{"compound": "(010)-oriented Sr2FeTaO6 surface", "space_group": "P21/c", "system": "d_slab = 8.4 Å", "method": "r2SCAN+rVV10", "remark": "not the ground state; doubtful: it includes the strain energy of another functional's geometry", "surface energy [J/m²]": 1.54}
{"compound": "(101)-oriented ScSnTe surface", "space_group": "P4/nmm", "system": "d_slab = 11.1 Å", "method": "LDA", "surface energy [J/m²]": 0.87}
{"compound": "(100)-oriented Zn2Ga2Al3 surface", "space_group": "C2/m", "system": "d_slab = 17.1 Å", "method": "HSE03", "remark": "doubtful: it includes the strain energy of another functional's geometry", "surface energy [J/m²]": 0.79}
{"compound": "(001)-oriented TaNb2W8 surface", "space_group": "C2/m", "system": "d_slab = 13.7 Å", "method": "PBEsol", "surface energy [J/m²]": 3.77}
{"compound": "(001)-oriented AgZn4 surface", "space_group": "Immm", "system": "d_slab = 6.8 Å", "method": "OFR2", "remark": "doubtful: it includes the strain energy of another functional's geometry", "surface energy [J/m²]": 1.20}
{"compound": "(001)-oriented Ag8In surface", "space_group": "I4/mmm", "system": "d_slab = 8.3 Å", "method": "r2SCAN", "surface energy [J/m²]": 0.98}
{"compound": "(001)-oriented PdTeI surface", "space_group": "P42/mmc", "system": "d_slab = 11.2 Å", "method": "SevenNet-0 (machine-learned potential)", "surface energy [J/m²]": 0.03}
{"compound": "(110)-oriented ordered Hg0.5Zn0.5Se surface", "space_group": "I-42d", "system": "d_slab = 8.3 Å", "method": "PBEsol", "surface energy [J/m²]": 0.29}